Simulation summary

[r2SCAN+SOC] hexagonal C1 Nb1 Ru1 Zr1 in P-6m2, no. 187, Ta_Nb, site fraction 1/8: N(E) within ~0.4 eV of E_F = 0.593 states/eV per atom
[HSE] tetragonal Cu1 Si1 Y1 in P4/nmm, no. 129, In_Si, site fraction 1/8: N(E) within ~0.4 eV of E_F = 0.272 states/eV per atom
[rVV10] orthorhombic Ge4 Ir1 La2 Ni3 in Cmm2, no. 35, In_Ge (next to 2 Ir and 2 Ni), site fraction 1/12: N(E) within ~0.4 eV of E_F = 0.696 states/eV per atom
[DFT-LDA] tetragonal Al4 Cu1 in I4/mmm, no. 139, Ge_Al (next to 8 Al and 4 Cu), 25% Ge substitution: N(E) within ~0.4 eV of E_F = 0.392 states/eV per atom
[DFT-LDA] 1T-VS2 in P-3m1, no. 164, Te_V, 11.1% Te substitution: N(E) within ~0.4 eV of E_F = 0.712 states/eV per atom, net μ_spin per cell = 0.000 μB, maximum site-projected spin moment = 0.000 μB
[r²SCAN] Y2CuS in P21/m: N(E) within ~0.4 eV of E_F = 0.528 states/eV per atom
[r2SCAN+SOC] orthorhombic Ir2 Rh1 W1 in Amm2, no. 38, V_W× (site 1 of 2), 32-site supercell: N(E) within ~0.4 eV of E_F = 0.582 states/eV per atom
[GGA-PBEsol] PtAl4Si in P4/mmm, neutral Pt vacancy, 24-atom cell: N(E) within ~0.4 eV of E_F = 0.363 states/eV per atom